Simulation summary

r2SCAN+rVV10 gives a free-standing (100) film of 6 cation layers cut from non-polar orthorhombic (Pbcn) ZrO2 (indexed on a 5.0 × 5.6 × 5.2 Å cell, bare) (remark: not checked against measurements; the Pbcn crystal isn't quite a minimum; it may have no barrier to the lower form; only metastable) a surface stress component parallel to the 5.18 Å lattice vector (positive = tensile) of 2.60 N/m, a surface stress ⊥ 5.18 Å cell edge (+ tensile, − compressive) of 8.61 N/m and a magnitude of the shear component of the surface stress along the 5.18 Å axis of 2.34 N/m.